gas-phase formation of Ti(SiCl$_3$)Cl$_3$ and HCl from TiCl$_4$ and SiHCl$_3$ by silylation / ωB97M-V//ωB97X-D3(BJ) / quantum tunnelling correction factor at 100 °C from the Eckart model for the highest transition state 1.2 / quantum tunnelling correction factor at 200 °C from the Eckart model for the highest transition state 1.1 / quantum tunnelling correction factor at 300 °C from the Eckart model for the highest transition state 1.1 / quantum tunnelling correction factor at 400 °C from the Eckart model for the highest transition state 1.1
aqueous oxidation of the Si-Si bond of SiH2(OH)-SiH2BH3⁻ (a cluster model of boron-doped silicon) by H2O2, 3 extra explicit H2O, [etchant] = 1 M, multistep oxidation pathway / ωB97M-V/SMD//B3LYP-D4 (remark: this method missed its lab check) / Gibbs free energy of the reactant complex relative to the separated reactants at 25 °C 21.4 kJ mol⁻¹ / Gibbs free energy of the first transition state (Si-O bond formation and 3 H transfers) relative to the separated reactants at 25 °C 107.5 kJ mol⁻¹ / G(adduct intermediate) − G(separated reactants) at 25 °C 96.6 kJ mol⁻¹ / ΔG(TS2) vs. separated reactants (Si–O forming, Si–Si and O–O breaking, 3 H transfers, 25 °C) 124.4 kJ mol⁻¹ / G$_{rel}$ of the product complex (25 °C, reference: infinitely separated reactants) -517.4 kJ mol⁻¹
N$_2$ adsorbed on OH-terminated 4H-SiC(0001), with one OH on each top Si atom, undissociated, 1.02 molecules/nm² / HSE06-D3//r2SCAN+rVV10 (remark: not checked against measurements; an idealized termination) / adsorbate binding energy E$_b$ (more negative = stronger binding) -0.11 eV
monoclinic hafnium oxide (space group No. 14), defect pair of substitutional F on the O site and a H interstitial defect (F$_{\mathrm{O}}$–H$_{\mathrm{i}}$), charge 0, on the O site with 3 Hf at 2.04 to 2.14 Å, atom: O with 4 Hf at 2.07 to 2.27 Å, 3.9 Å from the defect / HSE06 ΔSCF on r2SCAN geometries (remark: such values missed their lab check) / oxygen 1s core-electron binding energy minus its value at the same site in the defect-free lattice 0.28 eV / ΔE$_B$(O 1s) relative to the perfect-crystal O site average 0.54 eV
V_O near the a-Al$_2$O$_3$/a-InGa$_3$Zn$_2$O$_8$ interface, d = 1.9 Å from interface 2 into a-Al$_2$O$_3$, local coordination 2 × Al / HSE06 hybrid DFT (remark: one site in one model; not converged with the cell's size; a lower structure may be missing; this method missed its lab check) / effective U for charge state +1 -1.41 eV
gas-phase dissociation acnac → CH3C(O)CHC(CH3)NCH2 + H, parent molecule: the neutral radical of the 4-methylamino-3-penten-2-onato ligand / CCSD(T)//ωB97X-D3(BJ) (remark: not checked against measurements) / bond dissociation energy (BDE) at 0 K 1.88 eV
NiRhAs (space group No. 129), relaxed using the r2SCAN functional / DFT (PBEsol) / v$_F$ (Fermi-surface average) 6.20 ×10⁵ m/s
Cl + Pt system (two neutral atoms in free space), lowest-energy state found, zero impact parameter, as a function of c.m. collision energy / scalar-relativistic LDA (remark: not checked against measurements) / closest-approach distance at 300 eV 0.833 angstrom / closest-approach distance at 1000 eV 0.602 angstrom / closest-approach distance at 3000 eV 0.4248 angstrom
gas-phase reaction MoCl5(OtBu) → MoCl5 + OtBu / ωB97M-V//PBE0-D3(BJ) (remark: not checked against measurements; unsure, as CCSD(T) disagrees) / bond dissociation enthalpy at 298 K 172.6 kJ mol⁻¹ / ΔG (298 K, 1 bar) 117 kJ mol⁻¹ / ΔG (500 K, 1 bar) 78 kJ mol⁻¹ / ΔG (700 K, 1 bar) 38 kJ mol⁻¹
amorphous SiO2 with 4.1 OH per nm², reaction O-H* + MoCl5 → O-MoCl4* + HCl at a full inhibitor layer of bis(dimethylamino)dimethylsilane (bound by SiMe2(NMe2)2 + H* → SiC4H12N* + C2H7N; 2.1 per nm²), 1.45 nm² cell, gas at 10 Pa / transition-state theory on rev-vdW-DF2//r2SCAN+rVV10 (remark: not checked against measurements; one patch of a glass that a learned potential made; the slab has a lower form; with estimated vibrations) / Arrhenius activation energy for reaction from the adsorbed state (400 °C) 1.26 eV / log10 of the surface reaction rate constant relative to the adsorbed state, k in s⁻¹, T = 400 °C 3.8 / log10 of the backward rate constant (s⁻¹) at 400 °C 10.5 / log10 of the probability of reaction per gas-surface collision at 400 °C -8.3
gas-phase dissociative electron attachment e⁻ + InCpMe → InCp + CH3⁻ / PBE0-D3(BJ)//ωB97X-D3(BJ) (remark: not checked against measurements) / thermochemical threshold E$_{th}$(0 K) 0.30 eV
amorphous In-Zn oxide (In:Zn = 5:1), In atom (with a share of the trapped electrons; neighbours O at 2.09, 2.10 and 2.13 Å; nearest metal Zn at 2.59 Å; 1.66 Å from the defect) at an O vacancy (charge 0; the missing O was bonded to 1 In and 2 Zn; nearest metals In at 1.7 Å, Zn at 1.7 Å, Zn at 2.6 Å, In at 3.5 Å and In at 3.6 Å) / r2SCAN meta-GGA (remark: a learned potential made the glass) / n$_s$(defect) − n$_s$(no defect) within the same atom's sphere 0.16
elementary step Co(CH$_3$)Cl* + H* → CoCl* + CH$_4$* on Co(0001) / RPBE//rev-vdW-DF2 (remark: the saddle is only one stage's, and another may be higher; DFT didn't follow the whole path) / E$_a$ relative to separately adsorbed reactants 0.66 eV
silicon, Ru interstitial defect (Ru$_{\mathrm{i}}$), charge 0, spin 1, about Td symmetry, nucleus: Si with 4 Si at 2.33 to 2.35 Å, 4.79 Å from the atom with the most spin, mean of 4 alike / r2SCAN on HSE06 geometries (remark: the isotropic part lacks core polarization) / A$_{iso}$(²⁹Si) 4.51 MHz / axial component b of the ²⁹Si hyperfine tensor (A∥ = a + 2b) 0.18 MHz
gas-phase reaction Ti(OEt)4 + H2O → Ti(OH)(OEt)3 + EtOH / transition-state theory on ωB97M-V//PBE0-D3(BJ) (remark: not checked against measurements; the barrier from the reactants' complex may be much higher) / log10(k′/s⁻¹), with k′ the pseudo-first-order rate constant at 100 Pa co-reactant and 200 °C -0.1 / log10(k′/s⁻¹), with k′ the pseudo-first-order rate constant at 100 Pa co-reactant and 300 °C 0.2 / log10(k′/s⁻¹), with k′ the pseudo-first-order rate constant at 100 Pa co-reactant and 400 °C 0.5
WF$_6$(ads) on β-Si$_3$N$_4$(0001), surface termination 6.0 NH$_2$/nm² + 6.0 NH/nm², undissociated, 0.67 molecules/nm² / RPA+rSE@PBEsol//r2SCAN+rVV10 (remark: not checked against measurements) / adsorbate binding energy E$_b$ (more negative = stronger binding) -0.82 eV
reaction Ti(CH3CH(CH3)O)2(NH3)* → Ti(CH3CH(CH3)O)2(NH2)* + H* on N/Ti-terminated TiN(100) / harmonic transition-state theory on optB88-vdW//rev-vdW-DF2 (remark: the same calculation in rev-vdW-DF2 missed its lab check on barriers; the barrier may be too low, as DFT didn't follow the whole path) / log10 of the forward rate constant in s⁻¹ at 200 °C 8.7 / log10 of the forward rate constant in s⁻¹ at 300 °C 9.3 / log10 of the forward rate constant in s⁻¹ at 400 °C 9.7 / base-10 logarithm of the per-site reverse rate constant in s⁻¹ at 300 °C and unit coverages 5.4
Si–H bond-breaking reaction of the model silicon cluster Si(SiH$_3$)$_3$-H with OH⁻ in water, 3 extra explicit H2O, [etchant] = 1 M, associative pathway / PBE0-D3(BJ)/SMD//B3LYP-D4 (remark: this method missed its lab check) / largest free energy barrier at 25 °C measured from the reactants or any preceding minimum 70.6 kJ mol⁻¹ / log10 of the pseudo-first-order Eyring rate constant per bond in s⁻¹ at 25 °C and 1 mol/L etchant 0.4
gas-phase reaction Ga(allyl) → Ga + allyl / r2SCAN-D4//ωB97X-D3(BJ) (remark: not checked against measurements) / bond dissociation energy (BDE) at 0 K 2.18 eV
the aqueous cleavage of the Si-N bond of Si(NHSiH3)2(OH)-NHSiH3 (a cluster model of silicon nitride) by water (helped by HF), 3 further explicit waters, etchant at 1 mol/L, associative path / ωB97M-V/SMD//B3LYP-D4 (remark: this method missed its lab check) / Gibbs free energy of the reactant complex relative to the separated reactants at 25 °C 24.9 kJ mol⁻¹ / ΔG‡(TS1) vs. separated reactants (Si–O formation, 25 °C) 61.4 kJ mol⁻¹ / G(adduct intermediate) − G(separated reactants) at 25 °C 50.1 kJ mol⁻¹ / G$_{rel}$ of the product complex (25 °C, reference: infinitely separated reactants) -23.5 kJ mol⁻¹
InGaZnO$_4$ (amorphous), O atom (bonded to 2 Ga and 1 Zn; 2.77 Å from the defect) at interstitial H (charge -1; as H on metal; nearest metals Ga at 1.6 Å, Ga at 2.1 Å, Zn at 3.3 Å, In at 3.3 Å and Ga at 3.3 Å) / LAK on r2SCAN geometries (remark: such values missed their lab check; a learned potential made the glass; usually not the lowest form at this charge) / ¹⁷O quadrupolar coupling constant C_Q 3.13 MHz
a-Si:H (10% H, H$_{12}$Si$_{108}$ cell), one Ar atom / PBE0-D3(BJ) on r2SCAN+rVV10 geometries (remark: not checked against measurements; a learned potential made the glass) / incorporation energy at the lowest-energy site (relative to the isolated gas species, negative if bound, median of 5 supercells) 0.05 eV
clean (0001) face of Al$_2$O$_3$ in the alpha phase, surface Al atom (bonded to 3 O, and to O of the adsorbate; 0.4 Å above the adsorbate-free surface's top heavy atom) beside reacted hexafluoroacetylacetone (enol) (split into C5HF6O2 (on Al) and H (on O)), adsorption density 0.73 nm⁻² / r2SCAN ΔSCF on r2SCAN+rVV10 geometries (remark: its lab check passed, but had no case like this; other products may be lower) / Al 2p3/2 CLS relative to the substrate component 0.75 eV / Al 2p3/2 CLS in the initial-state approximation, relative to the substrate peak 0.36 eV / final-state relaxation term in BE(Al 2p3/2) − BE(substrate Al 2p3/2) 0.39 eV
gallium nitride, defect pair of substitutional Al on the Ga site and a native N interstitial (Al$_{\mathrm{Ga}}$–N$_{\mathrm{i}}$), charge 0, spin 1/2, about C1 symmetry, nucleus: Ga with 4 N at 1.91 to 1.95 Å, 5.38 Å from the atom with the most spin / HSE06 hybrid DFT (remark: the isotropic part lacks core polarization) / gallium-69 contact hyperfine constant 7.96 MHz / axial hyperfine coupling constant b of ⁶⁹Ga (with A∥ = a + 2b) 0.98 MHz
the (310) twin boundary in MnP-type NiSi / r2SCAN + Landauer transport (remark: this method missed its lab check on pure metals' clean boundaries) / resistance-area product 1.04 fΩ m² / mean electron reflection probability 39.4 % / Landauer G/A 0.3772 ×10¹⁵ S/m²
amorphous In-Ga-Zn oxide (In:Ga:Zn = 3:2:1), O atom (of a hydroxyl; neighbours Ga at 1.91 Å (which has 5 O), In at 2.24 Å (6 O); H at 0.967 Å; 0.97 Å from the defect) at an O vacancy holding two H (charge +2; as one H on metal and a hydroxyl; the missing O was bonded to 2 In and 1 Zn; nearest metals In at 1.9 Å, Zn at 2.3 Å, In at 2.6 Å, Ga at 2.9 Å and Ga at 3.3 Å) / r2SCAN ΔSCF (remark: a learned potential made the glass; without the cell's charged background, about 0.2 eV higher per unit of positive charge) / O 1s core-level binding energy shift relative to the O average in the defect-free film 1.97 eV
bare Ta(110), Cl atom (bonded to 3 Ta of the surface; Cl-surface Ta 2.52 to 2.63 Å; one of 2 alike) of reacted AlCl3 (split into Al (on Ta) and 3 × Cl (on Ta)), coverage 0.81 per nm² / RPBE ΔSCF on r2SCAN+rVV10 geometries (remark: its lab check passed, but had no case like this; other products may be lower) / Cl 2p3/2 core-level binding energy relative to E$_F$ (calibrated against one experimental peak) 199.55 eV
gas-phase reaction [Ga(tBu)3]2 → 2 Ga(tBu)3 / PBE0-D3(BJ) (remark: the dimer is a loose pair) / dissociation enthalpy (T = 298 K) 37.1 kJ mol⁻¹ / entropy of reaction, ΔS$_{rxn}$ (T = 298 K, P = 1 bar) 190 J/(mol K)
SiH$_4$(a) → SiH$_3$(a) + H(a) on the Mo(110) surface with a preadsorbed chlorine density of 8.9 atoms/nm², lateral cell area: 1.12 nm² / harmonic transition-state theory on optB88-vdW//rev-vdW-DF2 (remark: the same calculation in rev-vdW-DF2 missed its lab check on clean surfaces' barriers; an adsorbed state may be short-lived; it may split as it lands; the layer rearranges into a higher form than its reference, and a lower one may exist; the barrier may be far too high, as the top wasn't joined to the reactant; getting through the layer probably has a higher barrier; no saddle, as the path falls straight to the products) / log10 of the forward rate constant in s⁻¹ at 200 °C 3.5 / log10 of the forward rate constant in s⁻¹ at 300 °C 4.6 / log10 of the forward rate constant in s⁻¹ at 400 °C 5.4
non-crystalline Ga-Zn oxide of metal composition Ga:Zn = 5:1, Ga atom (bonded to 4 O; 2.90 Å from the defect) at interstitial H (charge -1; as H on metal; nearest metals Ga at 1.7 Å, Ga at 2.0 Å, Ga at 2.2 Å, Ga at 2.7 Å and Ga at 2.9 Å) / LAK on r2SCAN geometries (remark: such values missed their lab check; a learned potential made the glass; usually not the lowest form at this charge) / nuclear quadrupole coupling constant C_Q of ⁷¹Ga -18.2 MHz
gaseous ZrOF⁺, singlet, cation of: fluorooxozirconium / ωB97X-D3(BJ) / harmonic wave number ν̃ of vibration 1 of 3 in order of increasing energy 251 1/cm / harmonic wave number ν̃ of vibration 2 of 3 in order of increasing energy 729 1/cm / harmonic wave number ν̃ of vibration 3 of 3 in order of increasing energy 1082 1/cm
polar orthorhombic (Pca21) ZrO2 with Ti on 6.25% of the cation sites, (001) film at +1% biaxial strain, one quasi-random Zr30Ti2O64 cell, uniform polarization reversal with the polar and spacer layers swapping roles / DFT (PBEsol) (remark: not checked against measurements) / barrier height for polarization switching 14.9 meV per formula unit / energy of the switched state referenced to the as-built state, dopants staying on the same sites 0.0 meV per formula unit / spontaneous polarization P$_s$ (half the switched charge along c) 48.0 μC/cm2